| Crystal | Space group | System | Functional | Remark | Result |
|---|---|---|---|---|---|
| 4H-SiC(0001) with an overlayer of Al₂O₃ | - | Al atom (bonded to 2 O at 1.77 to 1.94 Å, 1 C at 1.98 Å and 1 Al at 2.62 Å; 1.5 Å from the defect's centre; 1.2 Å into the amorphous Al2O3 from the interface at the C face (000-1) of 4H-SiC) at an O vacancy (charge 0; 1.8 Å into the amorphous Al2O3 from the interface at the C face (000-1) of 4H-SiC) in a stack | r2SCAN ΔSCF on HSE06 geometries | atoms' shifts narrowly missed their lab check; one small model of the interface; the frozen core made Al's shifts 12% off in test molecules | core-level Al 2p binding-energy shift (relative to the mean line inside the amorphous Al2O3 without the defect) -1.41 eV |
| 2H-aluminum nitride | - | Be-for-Al substitution (Be_Al), charge -1, atom: Al with 4 N at 1.86 to 1.93 Å, 3.0 Å from the defect | HSE06 ΔSCF on r2SCAN geometries | such values missed their lab check, which had only other elements | core-level Al 2p binding-energy shift (relative to the perfect crystal) -0.59 eV |
| Ti₃AlC(001)/a-HfO₂/Ti₃AlC(001) stack | - | Al atom (bonded to 1 N at 2.07 Å and 5 Ti at 2.65 to 3.00 Å; bonded to the added N; in the electrode's outer plane) at interstitial N (0.3 Å outside the electrode's outer plane) in a stack | LAK ΔSCF on r2SCAN geometries | atoms' shifts narrowly missed their lab check; one small model of the interface; the stack's own moments are left out; the frozen core made Al's shifts 12% off in test molecules | core-level Al 2p binding-energy shift (relative to the mean line inside the electrode without the defect) 0.03 eV |
| cubic Y2O3 | Ia-3 | Al on Y's site next to Ca on Y's site, charge -1, on the Y site with 6 O at 2.25 to 2.33 Å, atom: Al with 4 O at 1.85 to 1.88 Å, part of the defect | HSE06 ΔSCF on r2SCAN geometries | such values missed their lab check, which had only other elements | core-level Al 2p binding-energy shift (relative to Al on Y's site at charge 0) -0.40 eV |